{"compound": "GaAl2PAs2", "space_group": "Cm", "system": "-2.25% biaxial strain in (001), no Poisson relaxation", "method": "SevenNet-0+D3(BJ) (machine-learned potential)", "elastic strain energy [meV atom⁻¹]": 12.70, "mean in-plane stress (negative in compression) [GPa]": -4.278}
{"compound": "AgInSe2", "space_group": "I-42d", "system": "on the lattice of AgGaSe2", "method": "DFT (PBEsol)", "theoretical band gap E_g [eV]": 0.00, "experimental value": "unstrained AgInSe2 (I-42d): band gap = 1.18 eV"}